First-principles data

With HSE06 ΔSCF on r2SCAN geometries, we obtain for a Ga atom (neighbours O at 1.75, 1.80 and 1.80 Å; nearest metal Zn at 2.78 Å; 2.29 Å from the defect) at an O vacancy (charge +2; the missing O was bonded to 2 Ga and 1 Zn; nearest metals Ga at 2.3 Å, Ga at 2.8 Å, Zn at 3.4 Å and In at 4.0 Å) in amorphous InGaZnO4 of low density (5.24 g/cm³) (remark: not checked against measurements; a learned potential made the glass; without the cell's charged background, about 0.2 eV higher per unit of positive charge) a Ga 2p core-level binding energy shift relative to the Ga average in the defect-free film of 1.07 eV.

With r2SCAN+rVV10, we obtain for one N2 molecule in non-crystalline SiO2 (in the ring of 7 Si and 7 O forming one cell's limiting constriction, whose centre lies 2.08 Å from the nearest atom of the undistorted network, shortest contact 2.65 Å for N···O) (remark: not checked against measurements; a learned potential made the glass) an energy barrier for permeation from the gas phase to the highest saddle point on the most favourable path through the glass of 0.79 eV, a migration barrier from the lowest-energy site to the highest saddle point on the most favorable path through the glass of 1.07 eV and a zero-point contribution to the permeation barrier of 0.05 eV.